Calculated properties

At the r2SCAN meta-GGA level, TiWCN (space group R3m) shows a DOS within ~0.2 eV of EF of 0.316 states/eV per atom and an average Fermi velocity of 6.463 10⁵ m/s.
According to DFT (PBE), AgCuSn2 (space group P3m1) has a DOS within ~0.2 eV of EF of 0.439 states/eV per atom.
At the revPBE level, TaNi3 (space group Fm-3m) shows a DOS within ~0.2 eV of EF of 1.161 states/eV per atom and an average Fermi velocity of 2.545 10⁵ m/s.
According to DFT-LDA, Nb6AlSb (space group Pm-3) has a DOS within ~0.2 eV of EF of 1.310 states/eV per atom.